grain boundary diffusion of P along the Σ7 (321)[-111] symmetric tilt boundary in fcc Rh by RPBE (remark: the same calculation in r2SCAN missed its lab check) => segregation energy from the Rh lattice interior, most stable bulk site as reference (negative = stable segregation) -1.66 eV